Simulation summary

KTl2TaSe4 (space group I-42m) was studied in PET-OMat-S (machine-learned potential), where its energy of formation equals -0.78 eV/atom.

Within revTPSS, Fe3Pt2Ni3 (space group P-4m2) is found to have a density of states within about 0.2 eV of the Fermi level of 0.887 states/eV per atom, a spin polarisation near the Fermi level of -62.66 % and a largest spin moment on one atom of 2.935 μB.

MgCdZn4O6 (space group P3) was studied in DFT (PBEsol), where its volume equals 12.5 Å³/atom.

BeNaAgSiSe4 (space group I-4) (I-4 site ordering, fraction of unlike pairs = 33%) was studied in r2SCAN meta-GGA, where its energy of formation equals -0.62 eV/atom.